Simulation summary

According to r2SCAN, CuMoF₆ (space group R3̄) has a crystallographic density Dx of 4.482 g cm⁻³, an average distance from each atom to its closest neighbor of 1.951 Å, a cell length a of 4.979 Å, a cell parameter along the c axis of 14.16 Å and a ⟨d⟩ from the Cu site to its 6 NNs of 2.058 Å. According to r2SCAN, Tl₃AgH₄ (space group Imm2) has a crystallographic density Dx of 8.447 g cm⁻³, an average distance from each atom to its closest neighbor of 2.027 Å, a cell length a of 5.665 Å, a cell parameter along the c axis of 6.373 Å and an average distance from the Tl site to its first coordination shell of 2.759 Å. According to PBEsol, La₂Ga₂In₂O (space group I4/mmm) has a crystallographic density Dx of 6.647 g cm⁻³, an average distance from each atom to its closest neighbor of 2.500 Å, a cell length a of 4.662 Å, a cell parameter along the c axis of 15.24 Å and a ⟨d⟩ from the Ga site to its 2 NNs of 2.331 Å. At the r2SCAN level, TiNi₄Al₃ (space group I4/mmm) shows a crystallographic density Dx of 6.222 g cm⁻³, an average distance from each atom to its closest neighbor of 2.494 Å, a cell length a of 4.110 Å, a cell parameter along the c axis of 11.49 Å and an average distance from the Al site to its first coordination shell of 2.635 Å. At the r2SCAN level, La3CuTiSe7 (space group P63) shows a crystallographic density Dx of 5.744 g cm⁻³, an average distance from each atom to its closest neighbor of 2.529 Å, a cell length a of 10.78 Å, a cell parameter along the c axis of 6.209 Å and a ⟨d⟩ from the Ti site to its 4 NNs of 2.380 Å. At the r2SCAN+D3(BJ) level, Sr₂MgBr₆ (space group C2/m) shows a crystallographic density Dx of 4.265 g cm⁻³, an average distance from each atom to its closest neighbor of 2.800 Å, a cell length a of 12.79 Å, a length of lattice vector b of 4.250 Å, a cell parameter along the c axis of 9.729 Å and a β (conventional cell) of 91.89 degrees. According to r2SCAN, Zr₂VW₃ (space group P4/mmm) has a crystallographic density Dx of 12.55 g cm⁻³, an average distance from each atom to its closest neighbor of 2.777 Å, a cell length a of 3.216 Å, a cell parameter along the c axis of 10.04 Å and a ⟨d⟩ from the Zr site to its 14 NNs of 3.056 Å. According to r2SCAN, LaNi₄Al₃ (space group R3̄m) has a crystallographic density Dx of 6.280 g cm⁻³, an average distance from each atom to its closest neighbor of 2.474 Å, a cell length a of 4.030 Å, a cell parameter along the c axis of 25.64 Å and an average distance from the Ni site to its first coordination shell of 2.579 Å. According to r2SCAN, Cd₅Li₄ (space group I4/mmm) has a crystallographic density Dx of 5.643 g cm⁻³, an average distance from each atom to its closest neighbor of 2.869 Å, a cell length a of 8.813 Å, a cell parameter along the c axis of 4.469 Å and a ⟨d⟩ from the Cd site to its 12 NNs of 2.999 Å. At the r2SCAN level, UCo₂Ni₂In (space group C222₁) shows a crystallographic density Dx of 11.82 g cm⁻³, an average distance from each atom to its closest neighbor of 2.537 Å, a cell length a of 6.904 Å, a length of lattice vector b of 6.957 Å and a cell parameter along the c axis of 6.881 Å. According to PBEsol, CuCo₃Al₂ (space group P4/mmm) has a crystallographic density Dx of 7.328 g cm⁻³, an average distance from each atom to its closest neighbor of 2.430 Å, a cell length a of 2.825 Å, a cell parameter along the c axis of 8.359 Å and a ⟨d⟩ from the Cu site to its 8 NNs of 2.425 Å. At the r2SCAN level, Sr₄Ag₃Ga (space group Pmm2) shows a crystallographic density Dx of 4.904 g cm⁻³, an average distance from each atom to its closest neighbor of 3.072 Å, a cell length a of 4.429 Å, a length of lattice vector b of 4.782 Å, a cell parameter along the c axis of 11.89 Å and a ⟨d⟩ from the Ag site to its 2 NNs of 2.857 Å. At the r2SCAN level, RhPb₂ (space group Fddd) shows a crystallographic density Dx of 12.68 g cm⁻³, an average distance from each atom to its closest neighbor of 2.837 Å, a cell length a of 5.614 Å, a length of lattice vector b of 10.52 Å, a cell parameter along the c axis of 18.36 Å and a ⟨d⟩ from the Pb site to its 4 NNs of 2.916 Å. As measured, unstrained K2SnCl6 (cubic, Fm-3m) has a density of 2.71 g/cm³. At the r2SCAN level, cubic K₂SnCl₆ (-1% biaxial strain in the (001) plane) shows a crystallographic density Dx of 2.750 g cm⁻³, an average distance from each atom to its closest neighbor of 2.675 Å, a shortest Sn–X distance (X in the first shell) of 2.436 Å, a longest Sn bond length in the first coordination shell of 2.446 Å and a (001) out-of-plane strain of 1.017 %. According to HSE06, ZnSnCl₆ (space group P3̄) has a crystallographic density Dx of 3.122 g cm⁻³, an average distance from each atom to its closest neighbor of 2.415 Å, a cell length a of 6.277 Å and a cell parameter along the c axis of 18.56 Å. According to HSE06, Na₂SrCaMg₂Si₂N₆ (space group C2) has a crystallographic density Dx of 3.413 g cm⁻³, an average distance from each atom to its closest neighbor of 1.987 Å, a cell length a of 5.663 Å, a length of lattice vector b of 9.819 Å, a cell parameter along the c axis of 6.443 Å and a β (conventional cell) of 100.0 degrees.